Simulation summary

We ran rSCAN on KCd2InSe4 (I-42m) and found that its theoretical lowest direct bandgap is 1.018 eV. We ran DFT (r2SCAN) on TaNbBi2 (Pmm2) (-2% biaxial strain in the (010) plane) (remark: without LO-TO splitting) and found that its highest Γ-point phonon frequency is 212 1/cm. When Ba2BiTaO6 (C2/m) is calculated with DFT (PBEsol), the mean atomic volume is 15.5 Å³/atom. When Al1 Ga1 N2 (R3m, no. 160) ((0001) plane strained biaxially by -0.8%) is calculated with M06-HF, the theoretical lowest direct bandgap is 10.61 eV. When ThSi2-type YSi2 (I41/amd) is calculated with hybrid DFT (HSE06), the density of states within about 0.2 eV of the Fermi energy is 0.324 states/eV per atom. We ran HISS on AuZn2Al6 (P-62m) and found that its mean atomic volume is 16.5 Å³/atom. When Cd1 K2 Si1 Te4 (I-42m, no. 121) ([110], [001] shear strain component = +3.6%) is calculated with DFT (r2SCAN), the total (electronic + ionic) dielectric constant is 9.6. When In1 Pt1 Zn2 (I-4m2, no. 119) is calculated with DFT (r2SCAN), the phonon-limited basal-plane resistivity at 300 K is 7.876 μΩ cm, the phonon contribution to the c-axis resistivity at 300 K is 15.73 μΩ cm, the electron-phonon coupling constant λ is 0.291 and the 300 K electron mean free path is 17.10 nm. We ran r2SCAN+rVV10 on Ge1 Mg2 S4 (I-42m, no. 121) and found that its theoretical lowest direct bandgap is 3.606 eV. When O5 Sr2 Y2 (C2/m, no. 12) is calculated with hybrid DFT (HSE06) (remark: without LO-TO splitting), the highest Γ-point phonon frequency is 537 1/cm. We ran DFT (PBEsol) on Hf1 Mg1 Sc1 (P4/nmm, no. 129) and found that its basal-plane ρλ is 13.14 10⁻¹⁶ Ω m², its (ρλ)_c is 50.81 10⁻¹⁶ Ω m², its ν (Hill average) is 0.243, its isotropic aggregate V$_{P}$ is 4.300 km s⁻¹, its transverse acoustic velocity v$_{T}$ in polycrystalline form is 2.505 km s⁻¹ and its θ$_{D}$ from elastic constants is 294.3 K. When Mg5 Y1 (Cmmm, no. 65) ([001], [100] shear strain component = +3.6%) is calculated with DFT (LDA), the lowest zone-center optical phonon frequency (negative if imaginary) is 144.4 1/cm. When Ag1 Bi3 Sn2 (Cc, no. 9) is calculated with N12 (remark: doubtful: it includes the strain energy of another functional's geometry), the E$_{form}$ is 0.16 eV atom⁻¹. We ran DFT (PBEsol) on Al1 Pd1 Te4 (C2/m, no. 12) ((001) plane strained biaxially by -2.4%) and found that its lowest zone-center optical phonon frequency (negative if imaginary) is 62.61 1/cm. We ran SevenNet-0 (machine-learned potential) on Ba6HfO8 (Fm-3m) (remark: without LO-TO splitting) and found that its highest Γ-point phonon frequency is 536 1/cm. When Be6 O1 S5 (P31m, no. 157) is calculated with hybrid DFT (HSE06), the theoretical band-gap energy is 4.46 eV. We ran DFT (r2SCAN) on Y2NiZnSi2 (Pmm2) (at 2.5 GPa) and found that its longest center-to-vertex distance in the Zn coordination polyhedron is 2.365 angstrom and its ΔV/V is -2.404 %. We ran r2SCAN+SOC on C1 Si8 Sn1 (R3m, no. 160) and found that its mean atomic volume is 19.4 Å³/atom. We ran TM on Ga4NP2Sb (P3m1) (+2% uniaxial strain along [1-100], other dimensions held) and found that its density of states within about 0.2 eV of the Fermi energy is 0.106 states/eV per atom. We ran r2SCAN+D4 on Be1 Cd2 Te4 Zn1 (R3m, no. 160) and found that its directionally averaged hole effective mass (harmonic mean) is 0.277 m₀. When Cd1 Li2 Se4 Si1 (I-4, no. 82) (uniaxially strained by -2.4% along [100]) is calculated with PET-OMat-S (machine-learned potential), the E$_{strained}$ − E$_{unstrained}$ is 1.328 meV atom⁻¹ and the σ$_{uniaxial}$ (tensile > 0) is -0.695 GPa. We ran rVV10 on ZrSnPtSe6 (Cm) and found that its E$_{form}$ is -0.63 eV atom⁻¹. We ran DFT (r2SCAN) on Cu5 Mo1 Nb1 Ti1 (P4/mmm, no. 123) and found that its density of states within about 0.2 eV of the Fermi energy is 0.783 states/eV per atom. We ran AM05 on Hf2NbC2N (I4mm) (on the lattice of Hf2ZrC2N) and found that its density of states within about 0.2 eV of the Fermi energy is 0.303 states/eV per atom. We ran DFT (r2SCAN) on AuCuHgSiS4 (I-4) and found that its E$_{form}$ is -0.38 eV atom⁻¹. When Ti1 V1 W1 (I4mm, no. 107) is calculated with DFT (r2SCAN), the mean atomic volume is 15.3 Å³/atom. When Au2 B1 (Pnnm, no. 58) is calculated with r2SCAN-L, the theoretical band-gap energy is 0.00 eV. We ran hybrid DFT (HSE06) on InTaO4 (I41/a) and found that its E$_{form}$ is -2.33 eV atom⁻¹. When Au1 Cl1 (I4$_{1}$/amd, no. 141) ((001) plane strained biaxially by +1.5%) is calculated with DFT (PBEsol) (remark: without LO-TO splitting), the highest Γ-point phonon frequency is 337 1/cm. We ran SOGGA on TiSiC2 (R3m) and found that its C13 is 105.0 GPa, its C33 is 374.7 GPa, its C44 is 19.28 GPa and its ν (Hill average) is 0.360. We ran DFT (LDA) on Al3 Ni2 (P6$_{3}$/mmc, no. 194) and found that its density of states within about 0.2 eV of the Fermi energy is 0.449 states/eV per atom. When Ru2PtAl3 (Cmmm) is calculated with PET-OMat-S (machine-learned potential), the E$_{form}$ is -0.86 eV atom⁻¹.